With ωB97M-V//ωB97X-D3(BJ), we obtain for the product-side complex on the gas-phase ligand-exchange pathway from AlF3 + SiH2I2 to AlF2I + SiH2FI (multiplicity = 1) (remark: not checked against measurements) an enthalpy change from the free reactants at 298 K of -85.3 kJ/mol. Calculations on the prereaction complex for the ligand exchange Ta(CH3)3Cl2(g) + BH3(g) → TaH(CH3)3Cl(g) + BH2Cl(g) (multiplicity = 1) with ωB97M-V//ωB97X-D3(BJ) (remark: not checked against measurements) yield an enthalpy change from the free reactants at 298 K of -106.5 kJ/mol. With ωB97M-V//ωB97X-D3(BJ), we obtain for the product complex of the gas-phase ligand exchange MoO2Br2 + Al(N(CH3)2)3 → MoO2(N(CH3)2)Br + Al(N(CH3)2)2Br (singlet) (remark: not checked against measurements) an enthalpy change from the free reactants at 298 K of -226.3 kJ/mol. With PBE0-D3(BJ)//ωB97X-D3(BJ), we obtain for the product complex of the gas-phase ligand exchange Nb((CH3)3CN)(N(CH3)2)3 + Al(CH3)3 → Nb((CH3)3CN)(N(CH3)2)2(CH3) + Al(N(CH3)2)(CH3)2 (multiplicity = 1) (remark: not checked against measurements) an enthalpy change from the free reactants at 298 K of -150.8 kJ/mol. With PBE0-D3(BJ)//ωB97X-D3(BJ), we obtain for the reactant-side complex (gas-phase oxidative addition, IrCl(CO)2 + SiH2Cl2 → IrH(SiHCl2)Cl(CO)2) (multiplicity = 1) (remark: not checked against measurements) an enthalpy change from the free reactants at 298 K of -68.0 kJ/mol. With r2SCAN-D4//ωB97X-D3(BJ), we obtain for the product complex of the gas-phase ligand exchange Al(CH3CH(CH3)O)(CH3)2 + Zn(C2H5)2 → Al(CH3CH(CH3)O)(C2H5)(CH3) + Zn(C2H5)(CH3) (multiplicity = 1) (remark: not checked against measurements) an enthalpy change from the free reactants at 298 K of -91.6 kJ/mol. With ωB97M-V//ωB97X-D3(BJ), we obtain for the reactant complex of the gas-phase oxygen transfer MoI4 + N2O → MoOI4 + N2 (triplet) (remark: not checked against measurements) an enthalpy change from the free reactants at 298 K of -8.1 kJ/mol. Calculations on the prereaction complex for the ligand exchange ScCl3(g) + SiH2I2(g) → ScCl2I(g) + SiH2ClI(g) (multiplicity = 1) with PW6B95-D3(BJ)//ωB97X-D3(BJ) (remark: not checked against measurements) yield an enthalpy change from the free reactants at 298 K of -72.4 kJ/mol. Calculations on the product complex of the gas-phase ligand exchange NbF5 + AlH(CH3)2 → NbHF4 + Al(CH3)2F (singlet) with PW6B95-D3(BJ)//ωB97X-D3(BJ) (remark: not checked against measurements) yield an enthalpy change from the free reactants at 298 K of -153.4 kJ/mol. Calculations on an intermediate in the gas-phase formation of RhH(SiH3)Cl(PF3)2 from RhCl(PF3)2 and SiH4 via oxidative addition (S = 0, new bonds formed and old bonds not yet broken) with PW6B95-D3(BJ)//ωB97X-D3(BJ) (remark: not checked against measurements) yield an enthalpy change from the free reactants at 298 K of -75.0 kJ/mol. With PBE0-D3(BJ)//ωB97X-D3(BJ), we obtain for an intermediate of the gas-phase reaction MoOF4 + Si(NH2)3 → MoF4 + Si(O)(NH2)3 (doublet, with both the old and the new bonds; second reactant: a molecular model of a K centre, which is a threefold Si with an unpaired electron; surface modeled: silicon nitride) (remark: not checked against measurements) an enthalpy change from the free reactants at 298 K of -288.1 kJ/mol. Calculations on an intermediate structure along the reaction coordinate for gas-phase BH3 addition to OsO4 yielding OsH(O)3(BH2O) (S = 0, new bonds formed and old bonds not yet broken) with ωB97M-V//ωB97X-D3(BJ) (remark: not checked against measurements) yield an enthalpy change from the free reactants at 298 K of -29.5 kJ/mol. With r2SCAN-D4//ωB97X-D3(BJ), we obtain for an intermediate structure along the reaction coordinate for gas-phase BH3 addition to MoOCl3 yielding MoH(BH2O)Cl3 (doublet, with both the old and the new bonds) (remark: not checked against measurements) an enthalpy change from the free reactants at 298 K of -89.3 kJ/mol. Calculations on the prereaction complex for the ligand exchange NbF5(g) + Al(CH3)2Cl(g) → NbClF4(g) + Al(CH3)2F(g) (multiplicity = 1) with PBE0-D3(BJ)//ωB97X-D3(BJ) (remark: not checked against measurements) yield an enthalpy change from the free reactants at 298 K of -85.1 kJ/mol. Calculations on the product-side complex on the gas-phase ligand-exchange pathway from MoI4 + Al(CH3)3 to Mo(CH3)I3 + Al(CH3)2I (triplet spin state) with PW6B95-D3(BJ)//ωB97X-D3(BJ) (remark: not checked against measurements) yield an enthalpy change from the free reactants at 298 K of -100.8 kJ/mol. Calculations on an intermediate of the gas-phase ligand exchange Mo(N(CH3)2)4 + SiH2Cl2 → Mo(N(CH3)2)3Cl + SiH2ClN(CH3)2 (spin singlet, new bonds made and old ones not yet broken, off-path) with r2SCAN-D4//ωB97X-D3(BJ) (remark: not checked against measurements) yield an enthalpy change from the free reactants at 298 K of -17.4 kJ/mol. Calculations on a gas-phase ScCl3 + SiF2 → Sc(SiClF2)Cl2 insertion intermediate (S = 0, new bonds formed and old bonds not yet broken) with r2SCAN-D4//ωB97X-D3(BJ) (remark: not checked against measurements) yield an enthalpy change from the free reactants at 298 K of -104.5 kJ/mol. With r2SCAN-D4//ωB97X-D3(BJ), we obtain for an intermediate in the gas-phase exchange of ligands between MoO2F2 and AlH3 to give MoH(O)2F and AlH2F (singlet, whose only reacting bonds are the old Mo-F and the new Mo-H, off the path) (remark: not checked against measurements) an enthalpy change from the free reactants at 298 K of -117.7 kJ/mol. With ωB97M-V//ωB97X-D3(BJ), we obtain for the reactant complex of the gas-phase protolysis InCl3 + HI → InCl2I + HCl (singlet) (remark: not checked against measurements) an enthalpy change from the free reactants at 298 K of -32.7 kJ/mol. Calculations on the reactant complex of the gas-phase ligand exchange Nb((CH3)3CN)(N(CH3)2)3 + AlCl3 → Nb((CH3)3CN)(N(CH3)2)2Cl + Al(N(CH3)2)Cl2 (multiplicity = 1) with PW6B95-D3(BJ)//ωB97X-D3(BJ) (remark: not checked against measurements) yield an enthalpy change from the free reactants at 298 K of -205.8 kJ/mol. Calculations on an intermediate of the gas-phase ligand exchange Al(CH3CH(CH3)O)(CH3)2 + AlCl3 → Al(CH3)2Cl + Al(CH3CH(CH3)O)Cl2 (singlet, with both the old and the new bonds) with ωB97M-V//ωB97X-D3(BJ) (remark: not checked against measurements) yield an enthalpy change from the free reactants at 298 K of -226.8 kJ/mol. With PBE0-D3(BJ)//ωB97X-D3(BJ), we obtain for the reactant complex of the gas-phase silylation MoCl4 + SiHCl3 → Mo(SiCl3)Cl3 + HCl (triplet) (remark: not checked against measurements) an enthalpy change from the free reactants at 298 K of -12.2 kJ/mol. With PBE0-D3(BJ)//ωB97X-D3(BJ), we obtain for an intermediate of the gas-phase ligand exchange Rh(CH2CHCHCH2)Cp + Al(CH3)3 → Rh(CH2CHCHCH2)(CH3) + Al(CH3)2Cp (S = 0, new bonds formed and old bonds not yet broken) (remark: not checked against measurements) an enthalpy change from the free reactants at 298 K of 23.2 kJ/mol. With PW6B95-D3(BJ)//ωB97X-D3(BJ), we obtain for the reactant complex of the gas-phase reaction Si(CH3)3(OCH3) + Si(O)(OSiH3)2 → Si(CH3)3(OSi(OCH3)(OSiH3)2) (singlet; second reactant: a molecular model of a silanone, which is an Si=O; surface modeled: silica) (remark: not checked against measurements) an enthalpy change from the free reactants at 298 K of -140.2 kJ/mol.